Simulation summary

## amorphous Al2O3 with 7.2 F per nm², surface Al atom (bonded to F and 3 O; 1.6 Å below the adsorbate-free surface's top heavy atom) beside intact adsorbed AlMe2(OiPr), coverage 0.90 per nm²
r²SCAN+rVV10 results
remark: one small patch, and a learned potential made the glass; the surface is metastable, as it has a lower form; a bond of the surface opens
d_Al-F: 1.65 Å
Al-O bond length (min): 1.76 Å
largest bond length d(Al–O): 1.85 Å

## AlN(0001), with three F for every four top Al atoms, surface Al atom (bonded to F and 3 N; 1.7 Å below the adsorbate-free surface's top heavy atom; one of 3 alike) beside intact adsorbed AlMe3, coverage 1.00 per nm²
r²SCAN+rVV10 results
remark: the slab has an unscreened polarization field; a bond of the surface opens
d_Al-F: 1.66 Å
Al-N bond length (min): 1.89 Å
largest bond length d(Al–N): 1.90 Å